Simulation summary

Ni$_2$Ta$_9$S$_6$ in P$\bar{6}$2m (structure optimized with r2SCAN) was studied in r2SCAN + Boltzmann transport with a constant mean free path (remark: this method missed its lab check; so anisotropic that a polycrystal's value can lie far from the mean), where its apparent carrier concentration from the magnitude of the mean Hall coefficient at 295 K equals 0.596 ×10²² cm⁻³ and its Hall mobility at 295 K divided by the mean free path in nm equals 1.99 cm2/V·s.
Within r2SCAN with spin–orbit coupling + Boltzmann transport with a constant mean free path, δ-YH2 in Fm-3m (r2SCAN structure) (remark: the same calculation in r2SCAN missed its lab check) is found to have an apparent carrier concentration from the magnitude of the mean Hall coefficient at 295 K of 48.6 ×10²² cm⁻³ and a Hall mobility at 295 K divided by the mean free path in nm of 0.0853 cm2/V·s.
Within LAK + Boltzmann transport with a constant mean free path, RhZn in Pm-3m (r2SCAN structure) (remark: the same calculation in r2SCAN missed its lab check) is found to have an apparent carrier concentration from the magnitude of the mean Hall coefficient at 295 K of 3.96 ×10²² cm⁻³ and a Hall mobility at 295 K divided by the mean free path in nm of 2.14 cm2/V·s.
Pt$_2$Te$_3$ in R$\bar{3}$m (structure optimized with r2SCAN) was studied in r2SCAN with spin–orbit coupling + Boltzmann transport with a constant mean free path (remark: the same calculation in r2SCAN missed its lab check; without dispersion, so weakly bound layers or chains may lie too far apart; so anisotropic that a polycrystal's value can lie far from the mean), where its apparent carrier concentration from the magnitude of the mean Hall coefficient at 295 K equals 0.855 ×10²² cm⁻³ and its Hall mobility at 295 K divided by the mean free path in nm equals 2.28 cm2/V·s.
Sr2Pd2Al in Fdd2 (r2SCAN structure, axes c < a < b) was studied in HSE06 + Boltzmann transport with a constant mean free path (remark: the same calculation in r2SCAN missed its lab check; the mean Hall coefficient's sign depends on the scattering that is assumed), where its apparent carrier concentration from the magnitude of the mean Hall coefficient at 295 K equals 4.12 ×10²² cm⁻³ and its Hall mobility at 295 K divided by the mean free path in nm equals 0.474 cm2/V·s.
Within HSE06 + Boltzmann transport with a constant mean free path, CaPtCd in Pnma (r2SCAN structure, axes b < a < c) (remark: the same calculation in r2SCAN missed its lab check) is found to have an apparent carrier concentration from the magnitude of the mean Hall coefficient at 295 K of 4.08 ×10²² cm⁻³ and a Hall mobility at 295 K divided by the mean free path in nm of 0.911 cm2/V·s.
Within LAK + Boltzmann transport with a constant mean free path, LaMgAg in P$\bar{6}$2m (structure optimized with r2SCAN) (remark: the same calculation in r2SCAN missed its lab check) is found to have an apparent carrier concentration from the magnitude of the mean Hall coefficient at 295 K of 3.39 ×10²² cm⁻³ and a Hall mobility at 295 K divided by the mean free path in nm of 1.11 cm2/V·s.
CaRhIn$_4$ in Pmma (r2SCAN-optimized geometry with lattice parameters b < c < a) was studied in r2SCAN with spin–orbit coupling + Boltzmann transport with a constant mean free path (remark: the same calculation in r2SCAN missed its lab check), where its apparent carrier concentration from the magnitude of the mean Hall coefficient at 295 K equals 0.893 ×10²² cm⁻³ and its Hall mobility at 295 K divided by the mean free path in nm equals 2.33 cm2/V·s.
Within r2SCAN with spin–orbit coupling + Boltzmann transport with a constant mean free path, Li$_8$Pb$_3$ in R$\bar{3}$m (structure optimized with r2SCAN) (remark: the same calculation in r2SCAN missed its lab check; so anisotropic that a polycrystal's value can lie far from the mean) is found to have an apparent carrier concentration from the magnitude of the mean Hall coefficient at 295 K of 5.89 ×10²² cm⁻³ and a Hall mobility at 295 K divided by the mean free path in nm of 0.420 cm2/V·s.
Within r2SCAN with spin–orbit coupling + Boltzmann transport with a constant mean free path, Sr$_3$Al$_2$Si$_2$ in Immm (relaxed using the r2SCAN functional, a the shortest axis and c the longest) (remark: the same calculation in r2SCAN missed its lab check; so anisotropic that a polycrystal's value can lie far from the mean) is found to have an apparent carrier concentration from the magnitude of the mean Hall coefficient at 295 K of 5.10 ×10²² cm⁻³ and a Hall mobility at 295 K divided by the mean free path in nm of 0.282 cm2/V·s.
BaNi$_2$P$_2$ in I4/mmm (structure optimized with r2SCAN) was studied in r2SCAN with spin–orbit coupling + Boltzmann transport with a constant mean free path (remark: the same calculation in r2SCAN missed its lab check; so anisotropic that a polycrystal's value can lie far from the mean), where its apparent carrier concentration from the magnitude of the mean Hall coefficient at 295 K equals 9.61 ×10²² cm⁻³ and its Hall mobility at 295 K divided by the mean free path in nm equals 0.613 cm2/V·s.
TaBe12 in I4/mmm (r2SCAN structure) was studied in r2SCAN with spin–orbit coupling + Boltzmann transport with a constant mean free path (remark: the same calculation in r2SCAN missed its lab check), where its apparent carrier concentration from the magnitude of the mean Hall coefficient at 295 K equals 3.35 ×10²² cm⁻³ and its Hall mobility at 295 K divided by the mean free path in nm equals 1.15 cm2/V·s.
Au3Cd5 in I4/mcm (r2SCAN structure) was studied in r2SCAN with spin–orbit coupling + Boltzmann transport with a constant mean free path (remark: the same calculation in r2SCAN missed its lab check), where its apparent carrier concentration from the magnitude of the mean Hall coefficient at 295 K equals 1.11 ×10²² cm⁻³ and its Hall mobility at 295 K divided by the mean free path in nm equals 2.39 cm2/V·s.
Within r2SCAN + Boltzmann transport with a constant mean free path, ScOsB$_2$ in Pnma (DFT-r2SCAN optimised structure, b$_0$ < a$_0$ < c$_0$) (remark: this method missed its lab check; the bands' parts of the mean Hall coefficient nearly cancel, so unequal scattering could change even its sign) is found to have an apparent carrier concentration from the magnitude of the mean Hall coefficient at 295 K of 2.19 ×10²² cm⁻³ and a Hall mobility at 295 K divided by the mean free path in nm of 0.948 cm2/V·s.
MoNi3 in Pmmn (r2SCAN structure, axes a < c < b) was studied in HSE06 + Boltzmann transport with a constant mean free path (remark: the same calculation in r2SCAN missed its lab check; so anisotropic that a polycrystal's value can lie far from the mean), where its apparent carrier concentration from the magnitude of the mean Hall coefficient at 295 K equals 12.4 ×10²² cm⁻³ and its Hall mobility at 295 K divided by the mean free path in nm equals 0.483 cm2/V·s.
Within PBEsol + Boltzmann transport with a constant mean free path, MgZn2-type KPb$_2$ (structure optimized with r2SCAN) (remark: the same calculation in r2SCAN missed its lab check) is found to have an apparent carrier concentration from the magnitude of the mean Hall coefficient at 295 K of 5.00 ×10²² cm⁻³ and a Hall mobility at 295 K divided by the mean free path in nm of 0.558 cm2/V·s.
ScPtIn in P$\bar{6}$2m (structure optimized with r2SCAN) was studied in HSE06 + Boltzmann transport with a constant mean free path (remark: the same calculation in r2SCAN missed its lab check; so anisotropic that a polycrystal's value can lie far from the mean), where its apparent carrier concentration from the magnitude of the mean Hall coefficient at 295 K equals 1.80 ×10²² cm⁻³ and its Hall mobility at 295 K divided by the mean free path in nm equals 2.35 cm2/V·s.
ScPtGe in Pnma (DFT-r2SCAN optimised structure, b$_0$ < a$_0$ < c$_0$) was studied in LAK + Boltzmann transport with a constant mean free path (remark: the same calculation in r2SCAN missed its lab check; so anisotropic that a polycrystal's value can lie far from the mean), where its apparent carrier concentration from the magnitude of the mean Hall coefficient at 295 K equals 2.44 ×10²² cm⁻³ and its Hall mobility at 295 K divided by the mean free path in nm equals 1.43 cm2/V·s.
Zr$_2$NiP$_2$ in P6$_3$/mmc (structure optimized with r2SCAN) was studied in HSE06 + Boltzmann transport with a constant mean free path (remark: the same calculation in r2SCAN missed its lab check), where its apparent carrier concentration from the magnitude of the mean Hall coefficient at 295 K equals 0.385 ×10²² cm⁻³ and its Hall mobility at 295 K divided by the mean free path in nm equals 3.77 cm2/V·s.
SrNi$_2$Ge$_2$ in I4/mmm (structure optimized with r2SCAN) was studied in LAK + Boltzmann transport with a constant mean free path (remark: the same calculation in r2SCAN missed its lab check), where its apparent carrier concentration from the magnitude of the mean Hall coefficient at 295 K equals 24.7 ×10²² cm⁻³ and its Hall mobility at 295 K divided by the mean free path in nm equals 0.242 cm2/V·s.
Ca$_5$Hg$_3$ in I4/mcm (structure optimized with r2SCAN) was studied in r2SCAN with spin–orbit coupling + Boltzmann transport with a constant mean free path (remark: the same calculation in r2SCAN missed its lab check), where its apparent carrier concentration from the magnitude of the mean Hall coefficient at 295 K equals 1.61 ×10²² cm⁻³ and its Hall mobility at 295 K divided by the mean free path in nm equals 1.22 cm2/V·s.
niobium tin carbide MAX phase in P6$_3$/mmc (structure optimized with r2SCAN) was studied in LAK + Boltzmann transport with a constant mean free path (remark: the same calculation in r2SCAN missed its lab check), where its apparent carrier concentration from the magnitude of the mean Hall coefficient at 295 K equals 2.78 ×10²² cm⁻³ and its Hall mobility at 295 K divided by the mean free path in nm equals 1.91 cm2/V·s.
Within r2SCAN with spin–orbit coupling + Boltzmann transport with a constant mean free path, hexagonal Laves phase ZrOs$_2$ (structure optimized with r2SCAN) (remark: the same calculation in r2SCAN missed its lab check) is found to have an apparent carrier concentration from the magnitude of the mean Hall coefficient at 295 K of 2.84 ×10²² cm⁻³ and a Hall mobility at 295 K divided by the mean free path in nm of 1.10 cm2/V·s.
Within PBEsol + Boltzmann transport with a constant mean free path, Mo$_3$S$_3$Br in R$\bar{3}$ (structure optimized with r2SCAN) (remark: the same calculation in r2SCAN missed its lab check) is found to have an apparent carrier concentration from the magnitude of the mean Hall coefficient at 295 K of 5.39 ×10²² cm⁻³ and a Hall mobility at 295 K divided by the mean free path in nm of 0.314 cm2/V·s.